Calculated properties

We ran r2SCAN+rVV10 on TiO$_2$ in the anatase structure with Ti-site substitution of 4 Ge per 8 f.u. (one special quasirandom structure, stress-free, space group P2221) (remark: not checked against measurements) and found that its ⟨Ge–X⟩ bond length is 1.892 Å, its minimum Ge bond distance d$_{min}$ is 1.881 Å, its CN_eff(Ge) is 6, its maximum germanium offset with respect to its site in the ideal structure is 0.07 Å, its ⟨Ti–X⟩ bond length is 1.940 Å and its minimum Ti bond distance d$_{min}$ is 1.919 Å.

When TiO$_2$ (structure type α-PbO$_2$) with Ge-for-Ti substitution at a level of 7 Ge per 8 f.u. (one special quasirandom structure, stress-free, space group C2) is calculated with r2SCAN+rVV10 (remark: not checked against measurements; the α-PbO2-type cell's phonons weren't tested), the ⟨Ge–X⟩ bond length is 1.893 Å, the CN_eff(Ge) is 5.9, the ⟨Ti–X⟩ bond length is 1.938 Å and the CN_eff(Ti) is 5.8.